formula  space group  method  energy cost of the most favourable interchange of two atoms of different species [eV]
SnFe6Si  P4/mmm  r²SCAN  0.19
chalcopyrite AgTlS2  -  r²SCAN  0.69